Computed values

r2SCAN+rVV10 shifted to the HSE06 gap gives PtSnSe4 (space group P2/m) a theoretical E_onset − E_g of 0.40 eV, a direct optical absorption onset E_onset at 10 μm⁻¹ of 1.64 eV, a direct contribution to the absorption coefficient at 589 nm of 23 per μm and an ideal PCE at 0.5 μm absorber thickness (direct transitions only) of 19.9 %. r2SCAN+U shifted to the HSE06 gap gives Ni(SO4)2 (space group R3) a theoretical E_onset − E_g of 0.03 eV, a direct optical absorption onset E_onset at 10 μm⁻¹ of 1.85 eV, a direct contribution to the absorption coefficient at 589 nm of 14 per μm and an ideal PCE at 0.5 μm absorber thickness (direct transitions only) of 28.9 %. r2SCAN+rVV10 shifted to the HSE06 gap gives BaSi2As2 (space group P42mc) a theoretical E_onset − E_g of 1.04 eV, a direct optical absorption onset E_onset at 10 μm⁻¹ of 2.05 eV, a direct contribution to the absorption coefficient at 589 nm of 12 per μm and an ideal PCE at 0.5 μm absorber thickness (direct transitions only) of 10.8 %. r2SCAN shifted to the HSE06 gap predicts that In2MoO6 (space group P42/mnm) has a theoretical E_onset − E_g of 0.69 eV, a direct optical absorption onset E_onset at 10 μm⁻¹ of 3.48 eV, a direct contribution to the absorption coefficient at 589 nm of 0.00 per μm and an ideal PCE at 0.5 μm absorber thickness (direct transitions only) of 3.9 %. r2SCAN+rVV10 shifted to the HSE06 gap predicts that PaSeBr2 (space group P21/m) has a theoretical E_onset − E_g of 0.06 eV, a direct optical absorption onset E_onset at 10 μm⁻¹ of 4.61 eV, a direct contribution to the absorption coefficient at 589 nm of 0.00 per μm and an ideal PCE at 0.5 μm absorber thickness (direct transitions only) of 9.2 %. r2SCAN+rVV10 shifted to the HSE06 gap gives Cs2LiAlBi2 (space group Ibam) a theoretical E_onset − E_g of 0.18 eV, a direct optical absorption onset E_onset at 10 μm⁻¹ of 1.95 eV, a direct contribution to the absorption coefficient at 589 nm of 13 per μm and an ideal PCE at 0.5 μm absorber thickness (direct transitions only) of 27.5 %. r2SCAN+rVV10 shifted to the HSE06 gap predicts that Tl2Pb3US6 (space group C2/m) has a theoretical E_onset − E_g of 0.63 eV, a direct optical absorption onset E_onset at 10 μm⁻¹ of 3.15 eV, a direct contribution to the absorption coefficient at 589 nm of 0.63 per μm and an ideal PCE at 0.5 μm absorber thickness (direct transitions only) of 12.4 %. r2SCAN+U shifted to the HSE06 gap gives BaCr(BO3)2 (space group P-1) a theoretical E_onset − E_g of 0.13 eV, a direct optical absorption onset E_onset at 10 μm⁻¹ of 1.93 eV and an ideal PCE at 0.5 μm absorber thickness (direct transitions only) of 22.9 %. r2SCAN shifted to the HSE06 gap predicts that Y6RhO12 (space group R-3) has a theoretical E_onset − E_g of 0.03 eV, a direct optical absorption onset E_onset at 10 μm⁻¹ of 1.47 eV, a direct contribution to the absorption coefficient at 589 nm of 34 per μm and an ideal PCE at 0.5 μm absorber thickness (direct transitions only) of 31.9 %. r2SCAN+U shifted to the HSE06 gap predicts that NbMo2O6 (space group P42nm) has a theoretical E_onset − E_g of 0.27 eV, a direct optical absorption onset E_onset at 10 μm⁻¹ of 1.48 eV and an ideal PCE at 0.5 μm absorber thickness (direct transitions only) of 23.6 %. r2SCAN shifted to the HSE06 gap gives CaYO2(O2) (space group Cm) a theoretical E_onset − E_g of 0.30 eV, a direct optical absorption onset E_onset at 10 μm⁻¹ of 2.67 eV, a direct contribution to the absorption coefficient at 589 nm of 0.00 per μm and an ideal PCE at 0.5 μm absorber thickness (direct transitions only) of 12.6 %. r2SCAN shifted to the HSE06 gap gives LiBaLaS3 (space group Pnma) a theoretical E_onset − E_g of 0.52 eV, a direct optical absorption onset E_onset at 10 μm⁻¹ of 3.82 eV, a direct contribution to the absorption coefficient at 589 nm of 0.00 per μm and an ideal PCE at 0.5 μm absorber thickness (direct transitions only) of 2.8 %. r2SCAN shifted to the HSE06 gap gives IrSiS (space group P21) a theoretical E_onset − E_g of 0.27 eV, a direct optical absorption onset E_onset at 10 μm⁻¹ of 2.13 eV, a direct contribution to the absorption coefficient at 589 nm of 7.8 per μm and an ideal PCE at 0.5 μm absorber thickness (direct transitions only) of 20.5 %. r2SCAN shifted to the HSE06 gap gives InSiP3 (space group Pnma) a theoretical E_onset − E_g of 1.02 eV, a direct optical absorption onset E_onset at 10 μm⁻¹ of 2.11 eV, a direct contribution to the absorption coefficient at 589 nm of 9.9 per μm and an ideal PCE at 0.5 μm absorber thickness (direct transitions only) of 7.4 %. r2SCAN shifted to the HSE06 gap gives MgIn2GeN4 (space group I-42m) a theoretical E_onset − E_g of 0.02 eV, a direct optical absorption onset E_onset at 10 μm⁻¹ of 2.98 eV, a direct contribution to the absorption coefficient at 589 nm of 2.6 per μm and an ideal PCE at 0.5 μm absorber thickness (direct transitions only) of 22.7 %. r2SCAN+rVV10 shifted to the HSE06 gap predicts that Tl2MnPa2S6 (space group C2/m) has a theoretical E_onset − E_g of 0.18 eV, a direct optical absorption onset E_onset at 10 μm⁻¹ of 2.42 eV, a direct contribution to the absorption coefficient at 589 nm of 5.7 per μm and an ideal PCE at 0.5 μm absorber thickness (direct transitions only) of 23.8 %. r2SCAN+U+rVV10 shifted to the HSE06 gap predicts that RbSnVCl6 (space group P312) has a theoretical E_onset − E_g of 0.02 eV, a direct optical absorption onset E_onset at 10 μm⁻¹ of 1.88 eV and an ideal PCE at 0.5 μm absorber thickness (direct transitions only) of 20.1 %. r2SCAN shifted to the HSE06 gap predicts that Ca2HfZrN4 (space group P2/m) has a theoretical E_onset − E_g of 0.71 eV, a direct optical absorption onset E_onset at 10 μm⁻¹ of 2.28 eV, a direct contribution to the absorption coefficient at 589 nm of 0.68 per μm and an ideal PCE at 0.5 μm absorber thickness (direct transitions only) of 12.6 %. r2SCAN+U shifted to the HSE06 gap gives CuFeO3 (space group R-3) a theoretical E_onset − E_g of 0.09 eV, a direct optical absorption onset E_onset at 10 μm⁻¹ of 1.89 eV, a direct contribution to the absorption coefficient at 589 nm of 27 per μm and an ideal PCE at 0.5 μm absorber thickness (direct transitions only) of 25.1 %. r2SCAN+rVV10 shifted to the HSE06 gap gives CsKEu2Bi2 (space group P4mm) a theoretical E_onset − E_g of 0.19 eV, a direct optical absorption onset E_onset at 10 μm⁻¹ of 1.73 eV, a direct contribution to the absorption coefficient at 589 nm of 6.9 per μm and an ideal PCE at 0.5 μm absorber thickness (direct transitions only) of 26.8 %. r2SCAN+rVV10 shifted to the HSE06 gap predicts that Sr5Sn2As6 (space group Pbam) has a theoretical E_onset − E_g of 0.23 eV, a direct optical absorption onset E_onset at 10 μm⁻¹ of 1.86 eV, a direct contribution to the absorption coefficient at 589 nm of 16 per μm and an ideal PCE at 0.5 μm absorber thickness (direct transitions only) of 19.1 %. r2SCAN shifted to the HSE06 gap gives Rb2Tl3NpO6 (space group C2/m) a theoretical E_onset − E_g of 0.93 eV, a direct optical absorption onset E_onset at 10 μm⁻¹ of 4.10 eV, a direct contribution to the absorption coefficient at 589 nm of 0.00 per μm and an ideal PCE at 0.5 μm absorber thickness (direct transitions only) of 3.6 %. r2SCAN+rVV10 shifted to the HSE06 gap predicts that RbTl2PaTe4 (space group P2/m) has a theoretical E_onset − E_g of 0.70 eV, a direct optical absorption onset E_onset at 10 μm⁻¹ of 2.15 eV, a direct contribution to the absorption coefficient at 589 nm of 7.1 per μm and an ideal PCE at 0.5 μm absorber thickness (direct transitions only) of 15.2 %. r2SCAN+U shifted to the HSE06 gap gives MnAl2WO8 (space group Cmmm) a theoretical E_onset − E_g of 0.66 eV, a direct optical absorption onset E_onset at 10 μm⁻¹ of 3.75 eV, a direct contribution to the absorption coefficient at 589 nm of 0.00 per μm and an ideal PCE at 0.5 μm absorber thickness (direct transitions only) of 4.6 %. r2SCAN+rVV10 shifted to the HSE06 gap gives Rb2Sc2ZrTe6 (space group C2/m) a theoretical E_onset − E_g of 0.54 eV, a direct optical absorption onset E_onset at 10 μm⁻¹ of 1.66 eV, a direct contribution to the absorption coefficient at 589 nm of 16 per μm and an ideal PCE at 0.5 μm absorber thickness (direct transitions only) of 17.8 %. r2SCAN shifted to the HSE06 gap with spin–orbit coupling gives Bi2Te3 (space group R-3c) a theoretical E_onset − E_g of 0.09 eV, a direct optical absorption onset E_onset at 10 μm⁻¹ of 1.03 eV, a direct contribution to the absorption coefficient at 589 nm of 77 per μm and an ideal PCE at 0.5 μm absorber thickness (direct transitions only) of 11.4 %. r2SCAN+rVV10 shifted to the HSE06 gap gives Cs2AcPuS4 (space group P2/m) a theoretical E_onset − E_g of 0.45 eV, a direct optical absorption onset E_onset at 10 μm⁻¹ of 4.11 eV, a direct contribution to the absorption coefficient at 589 nm of 0.00 per μm and an ideal PCE at 0.5 μm absorber thickness (direct transitions only) of 8.5 %. r2SCAN shifted to the HSE06 gap predicts that AgMgUS4 (space group Imma) has a theoretical E_onset − E_g of 0.02 eV, a direct optical absorption onset E_onset at 10 μm⁻¹ of 2.72 eV, a direct contribution to the absorption coefficient at 589 nm of 2.2 per μm and an ideal PCE at 0.5 μm absorber thickness (direct transitions only) of 23.6 %. r2SCAN+U shifted to the HSE06 gap predicts that MgNi2O4 (space group I41/a) has a theoretical E_onset − E_g of 0.46 eV, a direct optical absorption onset E_onset at 10 μm⁻¹ of 2.45 eV, a direct contribution to the absorption coefficient at 589 nm of 0.00 per μm and an ideal PCE at 0.5 μm absorber thickness (direct transitions only) of 11.1 %. r2SCAN+rVV10 shifted to the HSE06 gap gives Mo2Te3S (space group P3m1) a theoretical E_onset − E_g of 0.90 eV, a direct optical absorption onset E_onset at 10 μm⁻¹ of 1.56 eV, a direct contribution to the absorption coefficient at 589 nm of 24 per μm and an ideal PCE at 0.5 μm absorber thickness (direct transitions only) of 9.7 %. r2SCAN shifted to the HSE06 gap gives Li2MgPdO4 (space group P2/m) a theoretical E_onset − E_g of 0.38 eV, a direct optical absorption onset E_onset at 10 μm⁻¹ of 3.46 eV, a direct contribution to the absorption coefficient at 589 nm of 0.00 per μm and an ideal PCE at 0.5 μm absorber thickness (direct transitions only) of 4.6 %. r2SCAN+U shifted to the HSE06 gap predicts that MnTiV2O6 (space group P1) has a theoretical E_onset − E_g of 0.07 eV, a direct optical absorption onset E_onset at 10 μm⁻¹ of 2.56 eV, a direct contribution to the absorption coefficient at 589 nm of 0.00 per μm and an ideal PCE at 0.5 μm absorber thickness (direct transitions only) of 14.9 %.